Compound, Symmetry, System, Functional, Result
orthorhombic Sc3InAlN5, #44, -, SevenNet-l3i5 (machine-learned potential), mean atomic volume 11.3 A^3/atom
SnGeSeS3, P1, -, PET-OMat-S (machine-learned potential), bulk modulus B 13 GPa
orthorhombic ordered InTe0.5S0.5, #31, -, HSE06@PBE, theoretical lowest direct band-gap energy E_dir 1.566 eV
ilmenite-type LiNbO3, R-3, "(11-20) surface, 5.2 Å film", HSE06@PBE, IP 8.30 eV